Calculated properties

PBEsol predicts that In2GaAlAs4 (Pmm2) (+1.2% biaxial strain in the (010) plane) has a longest distance from Ga to its first shell of neighbours of 2.502 Å and a strain normal to the (010) plane of -0.754 %.